{"compound": "Li4V3OF11", "space_group": "P1", "method": "r²SCAN+U", "average volume per atom [Å^3/atom]": 10}
{"compound": "gamma-Ca2GeO4", "method": "Boltzmann equation in r²SCAN", "fraction of the phonon thermal conductivity carried by interband tunneling at 300 K (r2SCAN BTE) [%]": 5.37, "κ_L,max/κ_L,min at 300 K (r2SCAN, BTE)": 1.58, "lattice thermal conductivity along the least conductive direction at 300 K (r2SCAN) [W/(m K)]": 5.09, "average phonon broadening relative to mode frequency at 300 K from the BTE with the r2SCAN functional [%]": 1.56, "κ_l,avg (300 K, phonon BTE, r2SCAN) [W/(m K)]": 7.04, "experimental value": "Ca2GeO4 (cunyite, Pnma): thermal conductivity = 0.03 W/(cm K) (298 K, Cr4+-doped laser crystal)"}
{"compound": "TiSnO4", "space_group": "P-421m", "system": "(100) surface", "method": "r²SCAN", "surface energy per unit area [J/m2]": 1.1}
{"compound": "Sr2Zn3O5", "space_group": "Amm2", "method": "HSE06", "theoretical electronic band gap [eV]": 3.5}
{"compound": "Er4Sb3Te", "space_group": "Pmmm", "method": "r²SCAN+D4, for the best-conducting or the mean polarisation", "lowest plasmon energy for the electric field along the most conductive direction or averaged over directions [eV]": 0.96}
{"compound": "BaFe2As2", "space_group": "I4/mmm", "system": "(105) surface", "method": "r²SCAN", "surface energy per unit area [J/m2]": 0.8}
{"compound": "Y2Ge", "space_group": "Cmcm", "system": "spin-orbit: if heavy", "method": "linear response in r²SCAN", "dimensionless e-ph coupling constant": 0.14}
{"compound": "Ti3CrAl2", "space_group": "P-3m1", "method": "r²SCAN", "largest local moment [μ_B]": 2.63, "saturation magnetisation μ_0M_s [T]": 0.00, "E(lowest non-FM order) − E(FM) [meV per magnetic atom]": -138}
{"compound": "V4AlSn", "space_group": "Cmmm", "method": "LDA", "crystal density [g/cm³]": 6.81, "E_hull (compound itself excluded from the hull) [meV/atom]": -25, "N(E_F) [per eV per atom]": 0.55}
{"compound": "YMoB3", "space_group": "P21/m", "method": "r²SCAN", "net spin moment [μB/atom]": 0.0}
{"compound": "beta-Ge3N4", "method": "Boltzmann equation in r²SCAN", "fraction of the phonon thermal conductivity carried by interband tunneling at 300 K (r2SCAN BTE) [%]": 0.29, "κ_L,max/κ_L,min at 300 K (r2SCAN, BTE)": 2.68, "lattice thermal conductivity along the least conductive direction at 300 K (r2SCAN) [W/(m K)]": 39.0, "average phonon broadening relative to mode frequency at 300 K from the BTE with the r2SCAN functional [%]": 0.22, "κ_l,avg (300 K, phonon BTE, r2SCAN) [W/(m K)]": 60.74}
{"compound": "Ca5Cu2", "space_group": "C2/c", "system": "(11-1) slab", "method": "r²SCAN", "E_vac − E_F [eV]": 2.8}
{"compound": "TiOF", "space_group": "P4/mmm", "method": "r²SCAN, for the best-conducting or the mean polarisation", "lowest plasmon energy for the electric field along the most conductive direction or averaged over directions [eV]": 3.05}
{"compound": "RbDyO2", "space_group": "R-3m", "method": "r²SCAN", "crystal density [g/cm³]": 6.82, "E_hull (compound itself excluded from the hull) [meV/atom]": -110}
{"compound": "Hf3InN", "space_group": "Pm-3m", "method": "r²SCAN, from the optical spectrum", "intraband plasma frequency [eV]": 2.42}
{"compound": "Cu11V6O26", "space_group": "P-1", "method": "r²SCAN+U", "theoretical minimum vertical gap between the valence and conduction bands [eV]": 1.13}